DFT results

compound	space group	case	theory	remark	result	measured
Hf₂Zr₂CN	Cmmm	(100) face, 7.5 Å thick film	GAM	doubtful: it includes the strain energy of another functional's geometry	surface energy 2.30 J/m^2	-
Nb₅Al₃	I4/mcm	(101) face, 11.3 Å thick film	GGA-PBEsol	-	surface energy 2.33 J/m^2	-
ZrCoSi	Pnma	Ti dopant on a Zr site, 1 in every 8 substituted	r²SCAN	-	DOS within ~0.4 eV of EF 0.661 states/eV per atom	-
K₂Ag₂TiSe₄	C222	neutral Ti vacancy, supercell size: 36 atoms	GGA-PBEsol	doubtful: the moment doesn't fit the electron count, so bands are partly filled on this k-mesh	total spin moment per cell 2.363 μB; largest single-site spin moment (m_max) 0.308 μB	-
CaFePN	P4/nmm	(100) face, 7.3 Å thick film	v2-sregTM	doubtful	E_vac − EF 3.77 eV	-
YNi₂Zn₄	P4₂/mnm	-	GGA-PBEsol	without LO-TO splitting	ω_max(Γ) 254 cm⁻¹	-
NbW₆Mo₅	Immm	-	BEEF-vdW	-	DOS within ~0.4 eV of EF 0.500 states/eV per atom	-
In₈Ga	I4/mmm	-	r²SCAN	-	density 7.165 g/cm3; average nearest-neighbour interatomic distance 3.149 Å; unit-cell edge length a 9.599 Å; c 4.972 Å; average distance from In to its 12 nearest neighbors 3.312 Å	-
Co₅Ni₃Ag₂	P3m1	Rh dopant on a Co site (site 5 of 5), dopant: Rh, 6.67%	r²SCAN	-	unit-cell edge length a 2.585 Å; c 21.18 Å; average nearest-neighbor distance at the 12-coordinate dopant site 2.550 Å; relative change in mean atomic volume 1.330 %	-
Cd₂ZnSeTe₂	Cmc2₁	(010) face, 11.4 Å thick film	HSE	-	average nearest-neighbour interatomic distance 2.581 Å; film thickness t from the outermost nuclear positions 9.500 Å; shortest interatomic distance d_min 2.336 Å	-
TaCrGaC	P-6m2	neutral Cr vacancy, 32-atom cell	r2SCAN+rVV10	-	DOS within ~0.4 eV of EF 0.399 states/eV per atom; spin polarization near EF 23.37 %; total spin moment per cell 11.17 μB; largest single-site spin moment (m_max) 1.937 μB	-
Mg₄Ag₅Bi	P4/mmm	-	GGA-PBEsol	-	cell volume per atom 18.9 Å³ per atom	-
pyrite-type SnO₂	Pa3̄	-	GGA-PBEsol	-	formation energy -1.70 eV atom⁻¹	SnO2 (tetragonal, P42/mnm): formation enthalpy = -580.7 kJ/mol (298 K)
Y₂SnC	P6₃/mmc	-	HSE	-	DOS within ~0.2 eV of EF 0.243 states/eV per atom	-
W₄Cr₅	I4/mmm	(100) face, 8.9 Å thick film	HISS	-	E_vac − EF 3.66 eV	-
Mg₂NF	I4₁/amd	(110) face, 5.9 Å thick film	HSEsol	-	calculated lowest direct bandgap 1.859 eV	-
TaW3N4	Pmm2	neutral N vacancy (site 3 of 4), 32-atom cell, from the pure elements	r²SCAN	-	energy of formation 1.43 eV	-
Ti₃VC₂N₂	C2/m	-	GGA-PBEsol	-	lowest zone-center optical phonon frequency (negative if imaginary) 193.1 cm⁻¹	-
TiSe	P6̄m2	(112̄0) face, 10.1 Å thick film	GGA-PBEsol	-	DOS within ~0.2 eV of EF 0.730 states/eV per atom	-
BaSrMgIn	F4̄3m	(110) face, 11.7 Å thick film	r²SCAN	-	DOS within ~0.2 eV of EF 0.617 states/eV per atom	-
Rh5GaS8	F222	N substituting for S (next to 1 Ga and 3 Rh), 1 in 16	r²SCAN	-	unit-cell edge length a 9.316 Å; b 10.01 Å; c 10.02 Å; average nearest-neighbor distance at the 4-coordinate dopant site 2.122 Å; relative change in mean atomic volume -2.836 %	-
Cr₄Fe₈AlGa₃	P4̄3m	-	GGA-PBEsol	doubtful	cell volume per atom 11.6 Å³ per atom	-
Ca₃Au₂Ga₇	C2/m	neutral interstitial H atom, supercell size: 36 atoms	HSE	-	DOS within ~0.4 eV of EF 0.282 states/eV per atom	-
Mg₂Cd₅S₅Se₂	Cm	-	HSE	-	calculated max. energy gap near EF 2.249 eV; calculated gap between the highest occupied and lowest unoccupied levels 2.249 eV	-
Sr₄Zn	I4/mmm	Ga dopant on a Zn site, 1 in every 5 substituted	r²SCAN	-	substitution energy E_sub -0.58 eV	-
NiAs-type AlP	P6₃/mmc	Ti dopant on an Al site, 1 in every 18 substituted	GGA-PBEsol	-	DOS within ~0.4 eV of EF 0.179 states/eV per atom	-
HfTaNiSi₂	C2/m	-	GGA-PBEsol	-	B0 202 GPa	-
SiSb2Te4	R-3m	-	HSE	doubtful: it includes the strain energy of another functional's geometry	formation energy -0.01 eV atom⁻¹	-
Sc₂InSe	R3̄m	(112̄0) face, 7.3 Å thick film	HSE	-	E_vac − EF 3.27 eV	-
Cu₆BiO₈	Fm3̄m	neutral O self-interstitial, 30-atom supercell, referenced to the pure elements	HSE	doubtful: it includes the strain energy of another functional's geometry	energy of formation 1.53 eV	-
rh-In₂O₃	-	As dopant on an In site, 1 in every 12 substituted	r²SCAN	-	unit-cell edge length a 5.505 Å; c 14.56 Å; average nearest-neighbor distance at the 6-coordinate dopant site 2.177 Å; relative change in mean atomic volume -0.084 %	-
Sn₃Si₅CGe₇	Cm	neutral Ge vacancy (site 1 of 7), 48-atom supercell, referenced to the pure elements	rSCAN	doubtful: it includes the strain energy of another functional's geometry	energy of formation 1.33 eV	-